gas-phase dissociative ionization e⁻ + Mo(NtBu)H → Mo(NtBu) + H⁺ + 2 e⁻ by ωB97M-V//ωB97X-D3(BJ) (remark: not checked against measurements; a ground state's spin is unsure) → 0 K thermochemical limit for the reaction 16.46 eV
gas-phase ion-pair formation e⁻ + SiMe3(NH2) → SiMe3⁺ + NH2⁻ + e⁻ by PBE0-D3(BJ)//ωB97X-D3(BJ) (remark: not checked against measurements) → 0 K thermochemical limit for the reaction 10.13 eV
gas-phase dissociative ionization e⁻ + VO(OMe)2 → VO(OMe)⁺ + OCH3 + 2 e⁻ by CCSD(T)//ωB97X-D3(BJ) (remark: not checked against measurements; some of this molecule's thresholds have a large triples correction) → 0 K thermochemical limit for the reaction 12.11 eV
the gas-phase dissociative electron attachment e⁻ + Si(nBu)F3 → SiF3 + nBu⁻ by ωB97M-V//ωB97X-D3(BJ) (remark: not checked against measurements) → 0 K thermochemical limit for the reaction 4.32 eV
the gas-phase ion-pair formation e⁻ + AlH(AsH3) → AlH⁻ + AsH3⁺ + e⁻ by CCSD(T)//ωB97X-D3(BJ) (remark: not checked against measurements; the neutral has a lower form) → 0 K thermochemical limit for the reaction 9.64 eV
F atom elimination from FeF(CO)₄ upon gas-phase electron capture to leave the Fe(CO)₄⁻ anion by B2GP-PLYP-D3(BJ)//ωB97X-D3(BJ) (remark: not checked against measurements; spin-contaminated) → 0 K thermochemical limit for the reaction 1.69 eV
gas-phase dissociative ionization e⁻ + AlH2(NHMe) → AlH2 + NHMe⁺ (rearranged) + 2 e⁻ by B2GP-PLYP-D3(BJ)//ωB97X-D3(BJ) (remark: not checked against measurements) → 0 K thermochemical limit for the reaction 10.29 eV
gas-phase dissociative ionization e⁻ + Ge(OMe)2 → Ge(OMe) + OCH3⁺ (rearranged) + 2 e⁻ by ωB97M-V//ωB97X-D3(BJ) (remark: not checked against measurements) → 0 K thermochemical limit for the reaction 11.09 eV
reaction IrBr(CO)₃(g) + e⁻ → IrBr(CO)₂(g) + CO⁺(g) + 2e⁻ by PBE0-D3(BJ)//ωB97X-D3(BJ) (remark: not checked against measurements) → 0 K thermochemical limit for the reaction 15.60 eV
gas-phase DI channel e⁻ + NiCl₂(PH₃) → 2e⁻ + NiCl(PH₃)⁺ + Cl by B2GP-PLYP-D3(BJ)//ωB97X-D3(BJ) (remark: not checked against measurements) → 0 K thermochemical limit for the reaction 11.12 eV
gas-phase dissociative electron attachment e⁻ + c-C5F10 → C5F9⁻ (SMILES F[C]1C(F)(F)C(F)(F)C(F)(F)C1(F)F) + F, parent molecule: decafluorocyclopentane by ωB97M-V//ωB97X-D3(BJ) (remark: not checked against measurements) → 0 K thermochemical limit for the reaction 1.63 eV
Cl atom elimination from MoH₂Cl₂ upon gas-phase electron capture to leave the MoH₂Cl⁻ anion by CCSD(T)//ωB97X-D3(BJ) (remark: not checked against measurements) → 0 K thermochemical limit for the reaction 1.93 eV
the gas-phase dissociative electron attachment e⁻ + GeH2(PMe3) → GeH(PMe3)⁻ + H by B2GP-PLYP-D3(BJ)//ωB97X-D3(BJ) (remark: not checked against measurements) → 0 K thermochemical limit for the reaction 2.53 eV
gas-phase dissociative electron attachment e⁻ + HtBu-amd → tBu-amd + H⁻, parent molecule: N,N'-di-tert-butylacetamidine by PBE0-D3(BJ)//ωB97X-D3(BJ) (remark: not checked against measurements) → 0 K thermochemical limit for the reaction 3.47 eV
I atom elimination from FeI(CO)₄ upon gas-phase electron capture to leave the Fe(CO)₄⁻ anion by B2GP-PLYP-D3(BJ)//ωB97X-D3(BJ) (remark: not checked against measurements; spin-contaminated) → 0 K thermochemical limit for the reaction 0.28 eV
H⁻ production by DEA to gas-phase ZnH(SH) with Zn(SH) as the neutral fragment by CCSD(T)//ωB97X-D3(BJ) (remark: not checked against measurements) → 0 K thermochemical limit for the reaction 2.65 eV
the gas-phase dissociative ionization e⁻ + AlH2(NMe2) → AlH(NMe2)⁺ + H + 2 e⁻ by CCSD(T)//ωB97X-D3(BJ) (remark: not checked against measurements) → 0 K thermochemical limit for the reaction 10.31 eV
reaction CoCl(NH₂)(g) + e⁻ → CoCl(g) + NH₂⁺(g) + 2e⁻ by PBE0-D3(BJ)//ωB97X-D3(BJ) (remark: not checked against measurements) → 0 K thermochemical limit for the reaction 14.47 eV
gas-phase dissociative electron attachment e⁻ + YCl2(NHMe) → YCl(NHMe)⁻ + Cl by CCSD(T)//ωB97X-D3(BJ) (remark: not checked against measurements) → 0 K thermochemical limit for the reaction 4.13 eV
gas-phase dissociative electron attachment e⁻ + SiPh(OMe) → SiPh⁻ + OCH3 by PBE0-D3(BJ)//ωB97X-D3(BJ) (remark: not checked against measurements) → 0 K thermochemical limit for the reaction 3.10 eV
the gas-phase dissociative ionization e⁻ + ZrCpBr3 → ZrBr3 + Cp⁺ + 2 e⁻ by B2GP-PLYP-D3(BJ)//ωB97X-D3(BJ) (remark: not checked against measurements) → 0 K thermochemical limit for the reaction 12.68 eV
gas-phase dissociative attachment (e + CoCl₂(NH₂) → NH₂ + CoCl₂⁻) by PBE0-D3(BJ)//ωB97X-D3(BJ) (remark: not checked against measurements) → 0 K thermochemical limit for the reaction -0.93 eV
the gas-phase dissociative ionization e⁻ + SnEt3Cl → SnEt3⁺ + Cl + 2 e⁻ by ωB97M-V//ωB97X-D3(BJ) (remark: not checked against measurements) → 0 K thermochemical limit for the reaction 10.42 eV
gas-phase dissociative ionization e⁻ + AlCl2(OEt) → AlCl2⁺ + OEt + 2 e⁻ by B2GP-PLYP-D3(BJ)//ωB97X-D3(BJ) (remark: not checked against measurements; a structure keeps a stray imaginary mode) → 0 K thermochemical limit for the reaction 12.67 eV